Simulation summary

Crystal & Space group & Functional & Remark & Formation energy [eV per atom] \\
\hline
Al5B2P2N5 & R3m & PBEsol & - & -0.83 \\
PtAl4Ga & P4/mmm & r2SCAN & - & -0.54 \\
Be3CdZn2Te6 & P3m1 & r2SCAN+D3(BJ)-ATM & - & -0.43 \\
Fr2CsAgF6 & Fm-3m & LDA & doubtful: it includes the strain energy of another functional's geometry & -2.23 \\